compound  case  functional  remark  result
alpha-quartz SiO2  N atom occupying an O lattice site neighboring a B atom occupying a Si lattice site, charge +1, spin 1/2, about C1 symmetry, nucleus: N with 1 O at 1.33 Å, 1 B at 1.54 Å and 1 Si at 1.89 Å, part of the defect and with the most spin  HSE  -  smallest-magnitude principal value of the ¹⁴N hyperfine tensor -1.35 MHz; intermediate-magnitude principal value of the ¹⁴N hyperfine tensor -2.71 MHz; principal ¹⁴N hyperfine coupling constant of largest magnitude 109 MHz; core spin-polarisation contribution to the ¹⁴N Fermi contact term -37.0 MHz
InGaZnO4 (amorphous, low density, 5.24 g/cm³)  O atom (bonded to 2 In and 2 Zn; 3.20 Å from the defect) at an O vacancy (charge +2; the missing O was bonded to 2 In and 1 Zn; nearest metals In at 2.0 Å, In at 2.1 Å, Zn at 2.3 Å, Ga at 3.1 Å and Zn at 3.2 Å)  r²SCAN  not checked against measurements; a learned potential made the glass; includes a lasting rearrangement of the glass; without the cell's charged background, about 0.2 eV higher per unit of positive charge; with the core hole its sign may differ  initial-state O 1s core-level binding energy shift relative to the O average in the defect-free film 0.13 eV; O 1s binding energy shift in the initial-state approximation, relative to the same atom without the defect 0.42 eV